{"formula": "barite (BaSO4)", "case": "for T = 300 K", "experiment": "thermal conductivity 1.33 W/(m K) (barite, polycrystal, 298 K)", "xc": "DFT-r2SCAN", "a-axis lattice thermal conductivity [W/m-K]": 1.2, "lattice contribution to the b-axis thermal conductivity [W/m-K]": 1.1, "lattice thermal conductivity along the c axis [W/m-K]": 0.91}
{"formula": "RbC4O2N2H3S", "sg": "C2/m", "case": "for T = 300 K", "xc": "DFT-r2SCAN", "lattice contribution to the b-axis thermal conductivity [W/m-K]": 1.6, "lattice thermal conductivity along the c axis [W/m-K]": 0.72}
{"formula": "SrB12H12", "sg": "P31c", "case": "for T = 300 K", "xc": "DFT-r2SCAN", "a-axis lattice thermal conductivity [W/m-K]": 1.6, "lattice contribution to the b-axis thermal conductivity [W/m-K]": 1.6, "lattice thermal conductivity along the c axis [W/m-K]": 2.0}
{"formula": "AuSeO4", "sg": "P-1", "case": "for T = 300 K", "xc": "r2SCAN+rVV10", "phononic part of the thermal conductivity [W/m-K]": 2.0, "isotopically pure lattice thermal conductivity [W/m-K]": 2.0, "phonon thermal conductivity κ_ph in grains of size 100 nm [W/m-K]": 1.7, "lattice thermal diffusivity α_L [mm²/s]": 0.97, "C_v-weighted anharmonic phonon linewidth as % of frequency": 2.4}